InGaZnO₄ in the amorphous phase, O atom (bonded to 1 In, 1 Ga and 2 Zn; 3.95 Å from the defect) at an O vacancy holding one H (charge +1; as H on metal; the missing O was bonded to 1 In, 1 Ga and 2 Zn; nearest metals Ga at 1.9 Å, Zn at 2.3 Å, Zn at 2.4 Å, In at 2.5 Å and Zn at 3.2 Å) by LAK on r²SCAN geometries (remark: such values missed their lab check; a learned potential made the glass; the sign means little, as η is near 1) → oxygen-17 quadrupolar coupling C_Q 2.98 MHz
baddeleyite-type HfO₂, hydrogen–tin defect pair (Hᵢ–Sn_Hf), charge 0, spin 1/2, about C1 symmetry, nucleus: O with 3 Hf at 2.12 to 2.20 Å and 1 Sn at 2.24 Å, 2.24 Å from the atom with the most spin by HSE06 (remark: this charge is never the stable one) → p-projected spin magnetization within the atom's PAW sphere 0.064 electrons
α-quartz SiO2 (P3221), Zr on Si's site next to interstitial O, charge +2, spin 1, about C1 symmetry, nucleus: Zr with 5 O at 1.89 to 2.36 Å, part of the defect, 3.45 Å from the atom with the most spin by r²SCAN on HSE06 geometries (remark: the isotropic part lacks core polarization; in a test radical the isotropic part was over 25% off the all-electron value) → ⁹¹Zr anisotropic hyperfine coupling constant b (A∥ = a + 2b) -0.09 MHz
amorphous InGaZnO_x (In/Ga/Zn molar ratio 1/3/6), O atom (bonded to 2 Ga and 1 Zn; 2.73 Å from the defect) at an O vacancy (charge 0; the missing O was bonded to 2 Ga and 1 Zn; nearest metals Ga at 1.3 Å, Ga at 1.3 Å, Zn at 3.0 Å, Zn at 3.0 Å and Zn at 3.5 Å) by LAK on r²SCAN geometries (remark: such values missed their lab check; a learned potential made the glass; includes a lasting rearrangement of the glass) → oxygen-17 quadrupolar coupling C_Q 5.22 MHz
gas-phase dissociative electron attachment e⁻ + AlF3(NHMe2) → AlF3⁻ + HNMe2 by r²SCAN-D4//ωB97X-D3(BJ) (remark: not checked against measurements) → thermochemical onset at 0 K 0.89 eV
beta-Mn-type Mo₃Al₂C, r2SCAN structure by LAK + Boltzmann transport with a constant mean free path (remark: the same calculation in r2SCAN missed its lab check) → apparent Hall density at T = 295 K based on the magnitude of the average R_H 0.638 ×10²² cm⁻³, μ_H/λ at 295 K (mean free path λ in nm) 4.07 cm²/Vs
bixbyite Y₂O₃, substitutional nitrogen impurity at the oxygen site (N_O), charge -1 by r2SCAN (remark: such values missed their lab check, which had only other elements) → Y 3d core-electron binding energy shift ΔCEBE referenced to defect-free bulk (initial-state model, mean of 3 atoms at a distance of 2.2 Å from the defect centre) -0.68 eV, ΔE_B(Y 3d) w.r.t. perfect bulk (initial-state approx., 1 atom, 2.3 Å from defect center) -0.59 eV
hydroxylated MgO(111) surface (13.1 bridging OH per nm²) after adsorption of 2.2 HF per nm², 0.92 nm² cell by r²SCAN+rVV10 (remark: a rebuilt layer, which a real surface needn't reach) → mean net atomic charge (Bader) of added H with 1 O neighbors 0.58 e, average H–O distance for added H with 1 bonded O neighbours 0.964 Å
(2×1)-reconstructed Si(100) surface with one Si–OH and one Si–H per dimer, all Si–OH on the same side of the row, surface Si atom (bonded to O and 2 Si, and to C of the adsorbate; 1.4 Å below the adsorbate-free surface's top heavy atom) beside reacted CO (inserted into a surface Si-Si bond), coverage 0.85 per nm² by PBEsol ΔSCF on r²SCAN+rVV10 geometries (remark: other products may be lower) → Si 2p3/2 BE (vs. E_vac of the adsorbate-free surface, one-point calibration to experiment) 104.52 eV, ΔBE(Si 2p3/2) vs. the substrate peak 0.81 eV
amorphous Ga-Zn mixed oxide with a molar Ga-to-Zn ratio of 2:1, Ga atom (bonded to 6 O; 3.88 Å from the defect) at interstitial H (charge -1; as H on metal; nearest metals Zn at 1.7 Å, Zn at 1.8 Å, Zn at 1.9 Å, Ga at 3.1 Å and Ga at 3.5 Å) by LAK on r²SCAN geometries (remark: such values missed their lab check; a learned potential made the glass; usually not the lowest form at this charge; includes a lasting rearrangement of the glass) → C_Q(⁷¹Ga) -22.9 MHz
Rh (Fm3̄m, #225), interstitial O paired with Al substituting for Rh, 108-site supercell, 4.18 Å apart, sharing 1 host neighbour, O beside 4 Rh by r2SCAN (remark: not checked against measurements; the interaction reaches far, so further shells and periodic images may matter) → binding energy of the complex (positive if association is favoured) 0.103 eV
Cu(111) (clean surface), tetrakis(tert-butoxo)hafnium adsorbed on a full inhibitor layer of ethanol (bound by EtOH → C2H5O* + ½ H2; 4.7 per nm²), less one molecule per cell,, 1.48 nm² cell, gas at 10 Pa by transition-state theory on r²SCAN+rVV10 (remark: not checked against measurements; with estimated vibrations) → common logarithm of the fraction of sites occupied by the intact molecule at equilibrium at 250 °C, disregarding reactions -8.5
bare Ru(0001), RuO4 adsorbed on a full inhibitor layer of aniline (bound by aniline → C6H6N* + ½ H2; 1.9 per nm²), 1.57 nm² cell by transition-state theory on rev-vdW-DF2//r²SCAN+rVV10 (remark: not checked against measurements; with estimated vibrations) → Arrhenius E_des for intact molecular desorption at 250 °C 4.07 eV, log10 of the rate constant for non-dissociative desorption in s⁻¹ at 150 °C -31.3, log10 of the rate constant for non-dissociative desorption in s⁻¹ at 250 °C -22.0, log10 of the rate constant for non-dissociative desorption in s⁻¹ at 350 °C -15.7
amorphous InGaZnO_x (In/Ga/Zn molar ratio 1/3/2), O atom (bonded to 1 In, 1 Ga and 1 Zn; 3.59 Å from the defect) at interstitial H (charge -1; as a hydroxyl; nearest metals Ga at 2.4 Å, Ga at 2.5 Å, Ga at 2.5 Å, Ga at 2.7 Å and In at 3.3 Å) by r2SCAN (remark: not checked against measurements; a learned potential made the glass; it may ionize in a larger cell; metals trap two of the electrons, and in HSE06 such forms are almost never as stable as charge +1; without the cell's charged background, about 0.2 eV higher per unit of positive charge; with the core hole its sign may differ) → O 1s binding energy shift without final-state effects, relative to the O average in the defect-free film -0.01 eV, initial-state contribution to the O 1s binding energy shift, referenced to the same atom with no defect present 0.58 eV
gaseous TiCl2(OEt)⁺, singlet, cation of: dichloro(ethoxo)titanium by ωB97X-D3(BJ) → stockholder (Hirshfeld) charge on Ti 0.86 e, Hirshfeld charge on each Cl atom -0.01 e, partial charge of the coordinated ethoxy group in the Hirshfeld scheme 0.15 e
gaseous SiH3F, name: fluorosilane by binary-encounter-Bethe (BEB) theory on Hartree-Fock orbitals with an ωB97M-V threshold (remark: not checked against measurements) → total ionisation cross section σ_ion for 15 eV electrons 0.440 Å², total ionisation cross section σ_ion for 20 eV electrons 1.41 Å², total ionisation cross section σ_ion for 30 eV electrons 3.11 Å², total ionisation cross section σ_ion for 50 eV electrons 4.49 Å², total ionisation cross section σ_ion for 70 eV electrons 4.84 Å², total ionisation cross section σ_ion for 100 eV electrons 4.79 Å²
Si–N bond cleavage in Si(CH₃)(NH₂)₂-NHSiH₃ (a cluster model of SiCN) by OH⁻ in aqueous solution, 3 further explicit waters, etchant at 1 mol/L, an alternative to the lowest path found, associative path by ωB97M-V/SMD//B3LYP-D4 (remark: this method missed its lab check; ωB97M-V's Si-N barriers are far below those from measured etch rates) → effective activation Gibbs energy at 25 °C (maximum rise above the lowest preceding minimum, reactants included) 81.7 kJ/mol
m-ZrO₂, substitutional copper impurity at the zirconium site (Cu_Zr), charge -3, atom: O with 3 Zr at 2.05 to 2.17 Å, 3.1 Å from the defect by HSE06 ΔSCF on r²SCAN geometries (remark: such values missed their lab check) → O 1s XPS chemical shift vs. the equivalent site in the defect-free crystal -1.30 eV, O 1s binding energy minus its site-averaged value in the defect-free lattice -1.05 eV
gas-phase dissociation Mo(dmae)⁺ → Mo⁺ + dmae, dmae: 2-dimethylaminoethoxo by ωB97M-V//ωB97X-D3(BJ) (remark: not checked against measurements) → ΔE_diss(0 K) 4.92 eV
fluorine-assisted abstraction Si₂H₆* + F* → SiH₃SiH₂* + HF* on Mo(110) precovered with 10.7 F per nm², 1.12 nm² cell by RPBE//rev-vdW-DF2 (remark: not checked against measurements; the layer rearranges into a higher form than its reference, and a lower one may exist; an adsorbed state may be short-lived; it may split as it lands; the layer has a lower arrangement that the search missed) → reaction energy at infinite separation of the adsorbed species -1.02 eV
c-BN, vacancy–carbon defect pair (v_B–C_N), in its lowest form at each charge by DD-r²SCAN (remark: not checked against measurements) → lowest eigenvalue of the elastic dipole tensor in charge state -1, with the Fermi level at the VBM (positive for lattice expansion) -3.1 eV, intermediate principal component of the defect elastic dipole in charge state -1, Fermi energy at the valence-band maximum, positive for a defect that expands the host 8.3 eV, maximum principal elastic dipole, charge -1, E_F − E_VBM = 0 (positive for expansion) 15.5 eV
a-Al₂O₃ (7.2 OH/nm²), reaction [C2H3O2]* + Ru(tmm)(CO)3 → [C2H3O2]Ru(tmm)(CO)2* + CO (Ru(tmm)(CO)3 = tricarbonyl(trimethylenemethane)ruthenium) at a full inhibitor layer of acetic acid (bound by AcOH + OH* → C2H3O2* + H2O; 5.4 per nm²), less one molecule per cell,, 1.11 nm² cell by optB88-vdW//r²SCAN+rVV10 (remark: not checked against measurements; one patch of a glass that a learned potential made; the reference layer relaxed to a lower form; the slab has a lower form) → reaction energy from the separated reactants to the adsorbed products 0.42 eV, energy of the separated products relative to the separated reactants 0.72 eV
isolated system of one neutral potassium atom and one neutral scandium atom, lowest electronic state found, relative to the separate atoms by scalar-relativistic PBE0 (remark: not checked against measurements) → interatomic potential energy U(r) at r = 1.1 Å 62.31 eV, interatomic potential energy U(r) at r = 1.2 Å 43.44 eV, interatomic potential energy U(r) at r = 1.3 Å 30.52 eV, interatomic potential energy U(r) at r = 1.4 Å 21.50 eV, interatomic potential energy U(r) at r = 1.5 Å 15.13 eV, interatomic potential energy U(r) at r = 1.6 Å 10.64 eV
the gas-phase dissociative electron attachment e⁻ + MoCl3Br2 → MoCl3Br + Br⁻ by B2GP-PLYP-D3(BJ)//ωB97X-D3(BJ) (remark: not checked against measurements) → thermochemical onset at 0 K -1.72 eV
Al2CuMg (Cmcm), (010) top surface, current along [100], single crystal with fully diffuse surfaces by r²SCAN + a Boltzmann size-effect model (remark: not checked against measurements; its bulk resistivity comes from a calculation that missed its lab check) → square-wire resistivity at 295 K and 5 nm linewidth 27.6 μΩ cm, square-wire resistivity at 295 K and 10 nm linewidth 16.5 μΩ cm, square-wire resistivity at 295 K and 20 nm linewidth 10.9 μΩ cm
reaction TiHCpCl2* + H* → TiCpCl2* + H2* on Al-terminated γ-TiAl(110) by harmonic transition-state theory on r²SCAN+rVV10//rev-vdW-DF2 (remark: the same calculation in rev-vdW-DF2 missed its lab check on barriers; the energy of spin polarization is rev-vdW-DF2's; only an estimate, as no saddle converged; the slab's lower magnetic state isn't used) → log10 of the forward rate constant in s⁻¹ at 200 °C, per site at unit coverages 2.0, log10 of the forward rate constant in s⁻¹ at 300 °C, per site at unit coverages 3.9, log10 of the forward rate constant in s⁻¹ at 400 °C, per site at unit coverages 5.3, log10 of the backward rate constant in site⁻¹ s⁻¹ at 300 °C and unit coverages 9.3
gas-phase reaction AsH2(tBu) → AsH + isobutane by PBE0-D3(BJ) → size of the imaginary frequency along the reaction coordinate at the transition state 363 cm⁻¹, R_TS(As-H) for bond breaking 1.609 Å, R_TS(As-C) for bond breaking 2.417 Å, internuclear distance of the partially formed C-H bond in the activated complex 1.317 Å
isolated system of one neutral tin atom and one neutral tungsten atom, lowest electronic state found, relative to the separate atoms by scalar-relativistic LDA (remark: not checked against measurements) → interatomic potential energy U(r) at r = 0.9 Å 440.6 eV, interatomic potential energy U(r) at r = 1 Å 277.2 eV
Al-doped antipolar orthorhombic Pbca HfO₂ with 6.25% Al on the cation sites and 1.56% charge-compensating O vacancies on the O sites, clamped to the polar phase's (111) plane at +2% biaxial strain, in its own lowest orientation, one quasi-random Hf30Al2O63 cell by HSE06 on r²SCAN+rVV10 geometries (remark: not checked against measurements) → total energy relative to the ferroelectric orthorhombic (Pca2_1) film 19.0 meV per formula unit
gas-phase reaction BBr3(PMe3) → BBr3 + PMe3 by CCSD(T)//PBE0-D3(BJ) → enthalpy of bond dissociation at 298 K 147.4 kJ/mol
Cu atom adsorbed on the Al/Cu-terminated C2/m-CuAl(001) surface, ideal cut, lowest-energy termination, cell with β = 125° by PBEsol + transition-state theory with r²SCAN vibrations (remark: the same calculation in r2SCAN missed its lab check on pure metals' adatoms) → decimal logarithm of the defect diffusivity in cm²/s for surface migration across [01̄0] at 300 °C -12.6, lg(δD) for surface mass transport, δD in cm³/s, T = 100 °C, across [01̄0], stoichiometric crystal -37.7, lg(δD) for surface mass transport, δD in cm³/s, T = 300 °C, across [01̄0], stoichiometric crystal -27.7, lg(δD) for surface mass transport, δD in cm³/s, T = 400 °C, across [01̄0], stoichiometric crystal -24.9
L12 TiIr₃, (110) top surface, current along [001], single crystal with fully diffuse surfaces by r²SCAN + a Boltzmann size-effect model (remark: not checked against measurements; its bulk resistivity comes from a calculation that missed its lab check) → 295 K resistivity of a 5 nm-thick film 20.7 μΩ cm, 295 K resistivity of a 10 nm-thick film 16.9 μΩ cm, 295 K resistivity of a 20 nm-thick film 14.7 μΩ cm